First-principles data

crystal; space group; case; method; result
Ti2WCu6; P6/mmm; -; r2SCAN; V/N 12.9 A^3/atom
cubic Bi4Cu3La3; I-43d; uniaxially strained by +1% along [110]; r2SCAN; "mass density 9.306 g/cm3; avg. NN distance rNN 2.883 angstrom; shortest bond length from La to its first coordination sphere 3.084 angstrom; distance from lanthanum to the furthest atom in its first coordination sphere 3.567 angstrom; average strain perpendicular to the loading direction -0.225 %"
rhombohedral Ag5Co2Ru3; R-3m; -; BEEF-vdW; "density of states within about 0.2 eV of the Fermi energy 1.231 states/eV per atom; near-EF spin polarization -38.69 %; largest local magnetic moment (spin contribution) 1.880 μ_B"
monoclinic TaLaSr2O6; C2/m; -; r2SCAN; electron effective mass m* 0.80 m_0
orthorhombic MoNbTe4; Amm2; +1.6% uniaxial deformation along [100], cell otherwise fixed; rev-vdW-DF2; "density of states within about 0.2 eV of the Fermi energy 0.611 states/eV per atom; strain energy 2.194 meV atom⁻¹; longitudinal stress in uniaxial tension (+) or compression (−) 1.816 GPa"
monoclinic HfCu2SSe2; C2/m; uniaxially strained by -2.4% along [010]; r2SCAN; "strain energy 3.900 meV atom⁻¹; longitudinal stress in uniaxial tension (+) or compression (−) -2.531 GPa"
monoclinic UNaKCl6; Cm; -; PBEsol+SOC; "largest local magnetic moment (spin contribution) 1.590 μ_B; largest absolute orbital contribution to an atom's magnetic moment 3.142 μ_B"
cubic Co5Zr; F-43m; uniaxially strained by -2.4% along [111]; r2SCAN; V/N 12.5 A^3/atom